First-principles data

film of cubic lanthanum oxide (110) on cubic gallium nitride (110) by r²SCAN+rVV10 => separation work 1.35 J m⁻², shortest interatomic distance across the interface 1.89 Å, interfacial dipole shift -2.50 eV
film of orthorhombic yttrium monosilicide (001) on orthorhombic Cr3C(001) by r²SCAN+rVV10 => separation work 3.52 J m⁻², shortest interatomic distance across the interface 2.27 Å, contact potential across the interface -1.17 eV
film of cubic tantalum carbide (100) on monoclinic indium disilicate (010) by r²SCAN+rVV10 (remark: this method failed a lab check: work of separation) => separation work 1.86 J m⁻²
film of tetragonal Ti5Te4(110) on cubic strontium oxide (100) by r²SCAN+rVV10 (remark: this method failed a lab check: work of separation) => separation work 0.771 J m⁻²
film of cubic copper(111) on monoclinic indium disilicate (110) by r²SCAN+rVV10 (remark: this method failed a lab check: work of separation) => separation work 1.31 J m⁻²
film of orthorhombic palladium monogermanide (111) on tetragonal tin(101), coincidence cell 2 by r²SCAN+rVV10 => separation work 1.88 J m⁻², shortest interatomic distance across the interface 2.62 Å, contact potential across the interface 0.403 eV
strontium oxide (110) with a cobalt(0001) overlayer by r²SCAN+rVV10 (remark: this method failed a lab check: a work of adhesion's change between two substrates) => ideal work of separation (W_sep) 1.55 J m⁻², metal–substrate work of adhesion W_a (not exceeding 2σ_metal) 1.55 J m⁻², θ_c 113 deg
two-layer YTe2Se by r²SCAN+rVV10 (remark: this method failed a lab check: work of separation) => interfacial work of separation 0.390 J m⁻²